Calculated properties

β-Si3N4(0001) with 6.0 NH2/nm² and 6.0 NH/nm², band of the antisymmetric N-H stretch of weakly hydrogen-bonded NH2 bonded to Hf and Si (one mode per cell) at the reacting site before the step N-HfCl2(NH2)* + NH3 → N-HfCl(NH2)2* + HCl (earlier: HfCl4 binds at N-H and loses Cl as HCl, then NH3 replaces the grafted group's Cl with NH2, releasing HCl), A_cell = 1.5 nm²; r2SCAN+rVV10 (remark: such values missed their lab check in r2SCAN+rVV10); vibrational frequency in the harmonic approximation 3582 cm⁻¹; harmonic wavenumber after deuteration (H → D) 2641 cm⁻¹
breaking of the Si-O bond in a cluster model of SiO2, Si(OH)3-OSi(OH)2F, on reaction with F⁻ in the aqueous phase, extra explicit waters: 3, etchant: 1 M, mechanism: associative; B3LYP-D4/C-PCM (remark: this method missed its lab check); rise in G at 25 °C evaluated between the same two points as the ωB97M-V barrier 63.0 kJ/mol
dissociation of adsorbed Al(CH3)2Cl into adsorbed Al(CH3)Cl and CH3 on Al-terminated Al3Ta(110) with 17.9 preadsorbed Ta atoms per nm², lateral cell area: 1.4 nm²; RPBE//rev-vdW-DF2 (remark: a bond is so stretched that an adsorbate may be little more than its pieces; an adsorbed state may be short-lived; it may split as it lands; no saddle, as the path falls straight to the products; further bonds break past the saddle); Ea along the proposed path (from the adsorbed reactant) 0.04 eV
S_O substitutional defect near the interface of amorphous HfO2 on 1L WS2, 0.7 Å into the amorphous HfO2 from interface 1, at a site bonded to 2 Hf, Fermi level at the VBM of monolayer WS2, against orthorhombic S8 and O2 molecules; HISS (remark: one site in one model; not converged with the cell's size; not checked against measurements); formation energy of the defect with charge q = +2 1.13 eV
alpha-Al2O3 [R-3c, rhombohedral], Si_Al-Hf_Al, minimum-energy configuration at every charge state; r²SCAN (remark: not checked against measurements); relaxation volume (charge state -2, electron reservoir at the VBM) 26.3 Å^3; V_rel (q = -2, EF = CBM) 10.4 Å^3; gradient of formation energy against tensile biaxial strain, (001) plane, charge -2, p-type limit (EF at VBM) -1059 meV/%; formation energy change per unit tensile strain under [100] uniaxial stress, q = -2, EF at the valence band maximum -373 meV/%
gas-phase reaction Ga(OH)F2 + H2O → Ga(OH)2F + HF; PBE0-D3(BJ)//ωB97X-D3(BJ); enthalpy of reaction at 298 K 18.9 kJ/mol
BiSbTe3 [P2/m, monoclinic], Ag_Bi defect, ordered phase of the alloy; DD-RSH-CAM (remark: a further charge may be stable; this method missed its lab check); max. stable charge state q 0.00 e; lowest stable charge state -2 e
clean (-111) face of HfO2 in the monoclinic phase, N atom (in C6H18N3Zr; bonded to 2 C and Zr, and to Hf of the surface; one of 2 alike) of the adsorbed product of the step Zr(NMe2)4 → Zr(NMe2)3* + NMe2*, areal coverage of 0.76 per square nanometer; PBEsol ΔSCF on r2SCAN+rVV10 geometries (remark: not checked against measurements; the product may have lower forms); N 1s BE shift vs. N bonded to 2 C and Zr in TDMAZ vapor 0.45 eV